Calculated properties

Formula  Symmetry  Method  Result
Tl$_{2}$MoF$_{5}$  C2/c, #15  r2SCAN+U  electron effective mass m* 0.60 mₑ
Sr$_{2}$LaTe$_{3}$  P$\bar{3}$m1, #164  r2SCAN+rVV10  reflection dip wavelength λ$_{dip}$ 610 nm; dip reflectance 9 %
Ti$_{2}$TaMo$_{2}$  R$\bar{3}$m, #166  DFT-r2SCAN  D(E$_{F}$) 1.10 per eV per atom
FeCo$_{4}$  I4/m, #87  DFT-r2SCAN  ω$_{p}$ 7.46 eV; root-mean-square Fermi velocity 5.74 ×10⁵ m/s; resistivity–mean free path product (ρλ) 6.72 ×10⁻¹⁶ Ω m²; min. plasma freq. 7.40 eV; ω$_{p}$,max 7.58 eV; resistivity–mean free path product along the best axis 6.07 ×10⁻¹⁶ Ω m²